Computed values

## GaAlSr$_{2}$Si$_{2}$H$_{2}$ (space group Pm)
PET-OMat-S (machine-learned potential) results
energy relative to the composition-weighted average of SrAlSiH and SrGaSiH in their P3m1 forms: 1.527 meV per atom